Simulation summary

rev-vdW-DF2//r2SCAN+rVV10 predicts that the reaction Al(Me2amd)2* + F* + H(Me2amd)(g) → Al(Me2amd)3* + HF(g) (Me2amd = N,N'-dimethylacetamidinate) at a top Al atom (originally bonded to 6 F) on sixfold-coordinated site on the α-AlF3 (01-12) surface (surface area of 1.92 nm² per cell) (remark: not checked against measurements; a state may be metastable) has a reaction energy of the ligand's uptake of 1.15 eV.
r2SCAN+rVV10 predicts that the reaction Sc(CH3CN)* + CH3CN(g) → Sc(CH3CN)2* at a top Sc atom (originally bonded to 5 F) on fivefold site on the (100) surface of ScF3 (surface area of 1.62 nm² per cell) (remark: not checked against measurements; a state may be metastable; includes a rearrangement of the surface) has a reaction energy of the ligand's uptake of -0.49 eV.